First-principles data

crystal  system  theory  remark  result
am-SiO2 with a surface OH concentration of 4.1 per nm²  C atom (in a molecule with no bond to the surface; bonded to N and 3 C; one of 2 alike) of intact adsorbed SiH2(NHtBu)2, surface coverage 0.69 nm⁻²  PBEsol ΔSCF on r2SCAN+rVV10 geometries  its lab check passed, but had no case like this; one small patch, and a learned potential made the glass; the surface is metastable, as it has a lower form  C 1s XPS peak position on a binding-energy scale zeroed at the adsorbate-free surface's vacuum level and calibrated with one measured line 291.10 eV
hydroxylated α-Al2O3 (0001) facet with bridge-bonded OH at a surface concentration of 15.3/nm²  C atom (bonded to 3 H and O; one of 4 alike) of intact adsorbed Sn(OMe)4, surface coverage 0.73 nm⁻²  r2SCAN ΔSCF on r2SCAN+rVV10 geometries  its lab check passed, but had no case like this  C 1s XPS peak position on a binding-energy scale zeroed at the adsorbate-free surface's vacuum level and calibrated with one measured line 290.56 eV
clean Ru(0001)  C atom (in C12H13Ru; bonded to H, 2 C and Ru; C-C 1.44 to 1.52 Å, C-Ru 2.19 Å) of reacted (benzene)(1,3-cyclohexadiene)ruthenium (split into C12H13Ru (on Ru) and H (on Ru)), surface coverage 0.99 nm⁻²  RPBE ΔSCF on r2SCAN+rVV10 geometries  its lab check passed, but had no case like this; other products may be lower  carbon 1s electron binding energy below the Fermi level after calibration against a single experimental peak 283.82 eV
clean Si(100)-p(2×2) surface with asymmetric dimers  C atom (in C2H6ClSi; bonded to 3 H and Si; one of 2 alike) of reacted SiMe2Cl2 (split into C2H6ClSi (on Si) and Cl (on Si)), surface coverage 0.85 nm⁻²  HSE06 ΔSCF on r2SCAN+rVV10 geometries  its lab check passed, but had no case like this; other products may be lower  C 1s XPS peak position on a binding-energy scale zeroed at the adsorbate-free surface's vacuum level and calibrated with one measured line 289.27 eV
hydroxylated m-HfO2(-111) slab with 2.3 singly coordinated and 2.3 bridge-bonded OH groups per nm² of surface  C atom (bonded to H, O and C) of intact adsorbed benzaldehyde, surface coverage 0.76 nm⁻²  PBEsol ΔSCF on r2SCAN+rVV10 geometries  its lab check passed, but had no case like this; less sure, as electrons probably drifted into a level that the hole pulls down  C 1s XPS peak position on a binding-energy scale zeroed at the adsorbate-free surface's vacuum level and calibrated with one measured line 292.86 eV
bare Ir(111)  C atom (bonded to 3 H and Pt; C-Pt 2.03 Å; one of 2 alike) of intact adsorbed Pt(MeCp)Me3, coverage 0.98 per nm²  PBEsol ΔSCF on r2SCAN+rVV10 geometries  its lab check passed, but had no case like this; a charge-transfer final state, so the main line may lie higher  carbon 1s electron binding energy below the Fermi level after calibration against a single experimental peak 284.36 eV
gaseous tris(acetylacetonato)rhodium (Rh(acac)3)  C atom (bonded to H and 2 C; one of 3 alike), isolated molecule  HSE06 ΔSCF on r2SCAN+rVV10 geometries  its lab check passed, but lacked some of these elements  C 1s core-electron binding energy (CEBE) relative to vacuum after calibration to a single measured line 289.26 eV; XPS chemical shift of C 1s vs. C bonded to 4 H in CH4(g) -1.58 eV
Mo(110) slab with a p(2×1) array of O adatoms in threefold-coordinated hollows (½ monolayer)  C atom (bonded to 3 H and C) of intact adsorbed BuSH, surface coverage 0.89 nm⁻²  r2SCAN ΔSCF on r2SCAN+rVV10 geometries  its lab check passed, but had no case like this; at best metastable, as a reacted form is lower; the hole is probably overscreened in this small cell  carbon 1s electron binding energy below the Fermi level after calibration against a single experimental peak 284.62 eV
gaseous 1,3-dimethylimidazol-2-ylidene (IMe)  C atom (bonded to 3 H and N; one of 2 alike), isolated, in vacuum  r2SCAN ΔSCF on r2SCAN+rVV10 geometries  -  C 1s core-electron binding energy (CEBE) relative to vacuum after calibration to a single measured line 291.75 eV; XPS chemical shift of C 1s vs. C bonded to 4 H in CH4(g) 0.91 eV; initial-state part of BE(C 1s) − BE(1s of C bonded to 4 H in CH4 gas) 1.44 eV; final-state effect on the C 1s core-electron binding energy shift from C bonded to 4 H in gaseous CH4 -0.53 eV